First-principles data

[r²SCAN] titanium(III) nitride (space group Fm-3m), keeping the HfN lattice: density of states within about 0.2 eV of the Fermi level = 0.505 states/eV per atom, mean Fermi velocity = 6.241 10⁵ m/s
[PET-MAD-S 1.6+D3(BJ) (machine-learned potential)] Au3KS2 (space group C2/m), -1.5% biaxial strain parallel to (001) (remark: doubtful: it relaxed to a cell whose proportions differ from the given one's by over 8%): volume = 23.9 Å³/atom
[r2SCAN+rVV10+SOC] beta-indium(II) selenide (space group P6_3/mmc): mean electron mass = 0.11 m_e; vs observed: InSe (phase not stated): electron mass = 0.143 m_e
[r²SCAN] HfZr3O8 (space group Amm2), +1% biaxial strain in the (010) plane, other dimensions held: mean distance to the nearest neighbour = 2.068 Å, shortest distance from O to its first shell of neighbours = 2.055 Å, longest distance from O to its first shell of neighbours = 2.643 Å
[HSEsol] Al6Se5S, 2D form, biaxially strained in plane by +1%: calculated smallest direct gap = 2.717 eV
[rigid-ion Morse (force field)] ZnCaO2 (space group P-6m2): lowest optical phonon at the zone centre (negative if imaginary) = -166.8 cm⁻¹
[HSE06@PBE] Li2NbBiO6 (space group R3): calculated band gap = 2.94 eV
[PBE] ordered Zr0.25Ti0.75O2 (space group Immm), -1% biaxial strain parallel to (001): mean electron mass = 0.96 m_e
[optB86b-vdW] WNbS4 (space group P-6m2): density of states within about 0.2 eV of the Fermi level = 0.425 states/eV per atom
[PBE] MgZnO2 (space group P3m1), +3% biaxial strain in the (0001) plane, other dimensions held: lowest optical phonon at the zone centre (negative if imaginary) = 136.7 cm⁻¹, mean electronic relative permittivity = 3.895, long-wavelength refractive index (mean over directions) = 1.974
[LDA] double perovskite OsCaBa2O6, at 3 gigapascals: net moment = 0.00 μB/atom
[PET-OMAD-S (machine-learned potential)] TiGe3O8 (space group C2/m): volume = 9.7 Å³/atom
[PET-MAD-S 1.6+D3(BJ) (machine-learned potential)] Cd2STe (space group P3m1): volume = 29.5 Å³/atom
[LDA] vanadium disilicide (space group P6_222), keeping the TaSi2 lattice: mean distance to the nearest neighbour = 2.563 Å, mean distance from the V site to its 10 nearest neighbours = 2.676 Å
[PET-OMAD-S (machine-learned potential)] W3Ta2Ge5Si5 (space group Cm) (remark: without LO-TO splitting): top optical phonon = 363 cm-1
[PBEsol] ordered Sc0.4Ga0.4Al0.2N (space group R3m): density = 5.464 g/cm³, mean distance to the nearest neighbour = 2.133 Å, lattice constant a = 3.045 Å, lattice constant c = 37.05 Å, mean distance from the Ga site to its 6 nearest neighbours = 2.135 Å